DFT results

compound & symmetry & theory & energy relative to the composition-weighted average of In$_2$Se and In$_2$S in their Cmcm forms [meV/atom] \\
\hline
In$_4$SeS & Pm & PET-MAD-S 1.6 (machine-learned potential) & 4.924 \\